When the gas-phase dissociative ionization e⁻ + LaCl3(NHMe2) → LaCl2(NHMe2) + Cl⁺ + 2 e⁻ is calculated with B2GP-PLYP-D3(BJ)//ωB97X-D3(BJ) (remark: not checked against measurements), the thermochemical threshold energy at 0 K is 18.58 eV.
When the gas-phase dissociative ionization e⁻ + AlFI2 → AlI2⁺ + F + 2 e⁻ is calculated with r2SCAN-D4//ωB97X-D3(BJ) (remark: not checked against measurements), the thermochemical threshold energy at 0 K is 13.61 eV.
When the gas-phase dissociative electron attachment e⁻ + SiF2Br → SiFBr⁻ + F is calculated with B2GP-PLYP-D3(BJ)//ωB97X-D3(BJ) (remark: not checked against measurements), the thermochemical threshold energy at 0 K is 3.70 eV.
When the gas-phase dissociative ionization e⁻ + W(O)Me → WMe + O⁺ + 2 e⁻ is calculated with CCSD(T)//ωB97X-D3(BJ) (remark: not checked against measurements; a large triples correction), the thermochemical threshold energy at 0 K is 20.84 eV.
When the gas-phase dissociative ionization e⁻ + Cu(OEt) → Cu⁺ + OEt + 2 e⁻ is calculated with ωB97M-V//ωB97X-D3(BJ) (remark: not checked against measurements; a structure keeps a stray imaginary mode), the thermochemical threshold energy at 0 K is 10.18 eV.
When the gas-phase dissociative electron attachment e⁻ + In(allyl)Me2 → In(allyl)Me + CH3⁻ is calculated with CCSD(T)//ωB97X-D3(BJ) (remark: not checked against measurements), the thermochemical threshold energy at 0 K is 2.61 eV.
We ran ωB97M-V//ωB97X-D3(BJ) on the gas-phase dissociative electron attachment e⁻ + AlMeBr → AlBr + CH3⁻ (remark: not checked against measurements) and found that its thermochemical threshold energy at 0 K is 1.29 eV.
When the gas-phase dissociative electron attachment e⁻ + Hdmpd → (CH3)2CCHCCH2⁻ + CH3 (parent molecule: 2,4-dimethyl-1,3-pentadiene) is calculated with B2GP-PLYP-D3(BJ)//ωB97X-D3(BJ) (remark: not checked against measurements), the thermochemical threshold energy at 0 K is 3.10 eV.
When the dissociative attachment process e + CF3OH → H⁻ + CF3O in the gas phase (parent molecule: trifluoromethanol) is calculated with PBE0-D3(BJ)//ωB97X-D3(BJ) (remark: not checked against measurements), the thermochemical threshold energy at 0 K is 4.27 eV.
We ran CCSD(T)//ωB97X-D3(BJ) on the reaction BHCl(g) + e⁻ → BCl⁻(g) + H(g) (remark: not checked against measurements) and found that its thermochemical threshold energy at 0 K is 2.70 eV.
We ran B2GP-PLYP-D3(BJ)//ωB97X-D3(BJ) on the gas-phase dissociative electron attachment e⁻ + Hthd → (CH3)2CC(OH)CHC(O)C(CH3)3⁻ + CH3 (parent molecule: 2,2,6,6-tetramethyl-3,5-heptanedione (enol)) (remark: not checked against measurements) and found that its thermochemical threshold energy at 0 K is 1.19 eV.
We ran ωB97M-V//ωB97X-D3(BJ) on the gas-phase ion-pair formation e⁻ + W(NtBu)2(NMe2)2 → W(NtBu)2(NMe2)⁺ + NMe2⁻ + e⁻ (remark: not checked against measurements) and found that its thermochemical threshold energy at 0 K is 9.80 eV.